DFT results

DFT-r2SCAN gives an O atom (bonded to 3 In; 2.96 Å from the defect) at interstitial H (charge -1; as a hydroxyl; nearest metals In at 2.6 Å, In at 2.7 Å, Ga at 2.8 Å, In at 2.8 Å and In at 3.0 Å) in amorphous InGaZnO$_{4}$ cooled from the melt at 270 K/ps (remark: such values missed their lab check; a learned potential made the glass; metals trap two of the electrons, and in HSE06 such forms are almost never as stable as charge +1; includes a lasting rearrangement of the glass) a ¹⁷O quadrupolar coupling constant C_Q of 5.27 MHz and a quadrupolar asymmetry of 0.24.